r2SCAN with hybrid band edges predicts that an amorphous Al₀.₇Si₀.₃O₁.₆₅ gate dielectric on Ge (remark: a learned potential made the glass; this method failed its lab check) has a conduction-band offset ΔEc (barrier for electrons) of 3.551 eV and a valence-band offset ΔEv (barrier for holes) of 3.696 eV.

r2SCAN with HSE06 band edges predicts that a film of RhO₂ on AlGaN₂(0001̄) (remark: this method failed its lab check) has a Schottky barrier Φn of 4.04 eV and a Schottky barrier Φp of 0.14 eV.

HSE06 gives lanthanum impurity on the Ti site at the C49 TiSi₂(010)/Si(001) interface (1.69×10¹⁴ atoms/cm²) (remark: a lone dopant may differ; an idealized interface; the same calculation in r2SCAN failed its lab check) an n-type Schottky barrier height of 0.49 eV and a p-type Schottky barrier height of 0.66 eV.

r2SCAN+rVV10 with HSE06 band edges predicts that monolayer α-In2Se3 (tetrahedral In down) on Sc(10-10) (remark: the sheet didn't stay whole; this method failed a lab check: a barrier's change between two contacts, against spectra) has a Schottky barrier Φn of 0.398 eV and a Schottky barrier Φp of 1.139 eV.

r2SCAN with HSE06 band edges predicts that a film of Mo₂B on Si(001) (remark: this method failed its lab check) has a Schottky barrier Φn of 0.45 eV and a Schottky barrier Φp of 0.67 eV.

r2SCAN+rVV10 with HSE06 band edges gives the NiAs-type RhTe(101̄1)/monoclinic As₂Se₃(010) contact (remark: this method failed a lab check: a barrier's change between two metals on one substrate) a Schottky barrier Φn of 0.90 eV and a Schottky barrier Φp of 1.06 eV.

r2SCAN with HSE06 band edges predicts that NiSi2 on Si(001), with segregated Er (remark: this method failed its lab check; 4f levels left out) has a Schottky barrier Φn of -0.02 eV and a Schottky barrier Φp of 1.14 eV.

r2SCAN with HSE06 band edges gives a film of NiSi on In₂AsP(001) (remark: this method failed a lab check: a barrier's change between two contacts on one III–V crystal; this method failed a lab check: a barrier's change between two nitrides or other such compounds on Si or Ge) a Schottky barrier Φn of 0.11 eV and a Schottky barrier Φp of 0.64 eV.